Simulation summary

compound; case; functional; remark; transition level above valence band (+2/0) [eV]; pressure coefficient of the transition level's height above the valence band (+2/0) [meV/GPa]; pressure coefficient of the transition level's depth below the conduction band (+2/0) [meV/GPa]
baddeleyite (zirconium(IV) oxide); F-Cl pair (F_{i}–Cl_{O}), in its lowest form at each charge; DD-r2SCAN; not checked against measurements; 1.72; -34; 36